Computed values

amorphous InGaZnO4 (cooled at 3 K/ps), Ga atom (bonded to 5 O; 3.93 Å from the defect) at an O vacancy holding two H (charge 0; as two H on metals; the missing O was bonded to 1 In, 1 Ga and 2 Zn; nearest metals Ga at 1.9 Å, Zn at 2.2 Å, In at 2.4 Å, Zn at 2.5 Å and Ga at 3.5 Å)
functional: r²SCAN
remark: such values missed their lab check; a learned potential made the glass
⁷¹Ga NMR quadrupolar coupling parameter C_Q: 16.3 MHz
EFG asymmetry parameter η: 0.47

amorphous Ga2O3, Ga atom (bonded to 4 O; 3.73 Å from the defect) at interstitial H (charge +1; as a hydroxyl; nearest metals Ga at 2.4 Å, Ga at 2.5 Å, Ga at 2.6 Å, Ga at 2.7 Å and Ga at 3.2 Å)
functional: HSE06 on r2SCAN geometries
remark: such values missed their lab check; a learned potential made the glass
⁷¹Ga NMR quadrupolar coupling parameter C_Q: -16.4 MHz